RPBE//rev-vdW-DF2 run on reaction Ir(C2H4)2(Cp)* → Ir(C2H4)(Cp)* + C2H4* on Ir(211) precovered with 7.7 CO per nm², 1.82 nm² cell (remark: any barrier to entering the layer is left out) finished: apparent activation barrier, referenced to the gas-phase reactant = 2.01 eV
rev-vdW-DF2 run on splitting of SiH₃N(CH₃)₂* into N(CH₃)₂* and SiH₃* on the silicon-terminated (101̄2) face of NbSi₂ already carrying 16.9 adsorbed niobium atoms per square nanometer, 1.53 nm² cell (remark: this method missed its lab check on clean surfaces' barriers; the surface itself rearranges; counts from the reactant's rearranged layer; the layer is metastable; only an estimate, as no saddle converged) finished: apparent activation barrier, referenced to the gas-phase reactant = -3.07 eV